Calculated properties

* gas-phase ligand-exchange reaction MoOF4 + AlI3 → MoOF3I + AlFI2: PW6B95-D3(BJ)//ωB97X-D3(BJ) (remark: not checked against measurements) reaction enthalpy ΔHr (298 K) -13.7 kJ mol⁻¹
* a free-standing (100) film of 5 cation layers cut from monoclinic (P21/c) ZrO2, bare: HSE06 on r2SCAN+rVV10 geometries (remark: not checked against measurements; the k-mesh can miss a band edge) electron affinity χ referenced to the bulk CBM on the side with the higher vacuum level 3.29 eV, electron affinity measured from the bulk EC to the lower of the two surface vacuum levels 3.00 eV
* rutile TiO2 (space group P42/mnm), interstitial Cu: r2SCAN with HSE06 band edges (remark: a lower state may be missing; less sure for a partly filled d or f shell; the host's gap is unsure) (+3/+2) charge transition level above the VBM 1.10 eV, (+3/+2) charge transition level below the CBM 2.28 eV, (+2/+1) charge transition level above the VBM 2.20 eV, (+2/+1) charge transition level below the CBM 1.18 eV
* polar o-Hf0.5Zr0.5O2 co-doped on the cation sublattice with In (12.5%) and Nb (12.5%), zero stress, one Hf12Zr12In4Nb4O64 SQS supercell, coherent switching, oxygen moving across the cation planes, Pbcm pathway: r2SCAN+rVV10 (remark: this method missed its lab check; real films switch at far lower fields) intrinsic coercive field from max. dE/dP along the path, forward switching 15.8 MV/cm, backward intrinsic coercive field (maximum-slope estimate from the switching path) 14.6 MV/cm